{"formula": "CsH2PO4", "sg": "P21/m", "xc": "DFT (r2SCAN)", "formation energy [eV/atom]": -2.0, "experiment": "formation enthalpy -374 kcal/mol (298 K)"}